First-principles data

LAK on r²SCAN geometries run on amorphous InGaZnO4 of low density (5.53 g/cm³), O atom (bonded to 2 In and 1 Ga at 1.88 to 2.09 Å), defect-free, quenched sample 6 (remark: such values missed their lab check; a learned potential made the glass) finished: quadrupole coupling C_Q of ¹⁷O = 4.72 MHz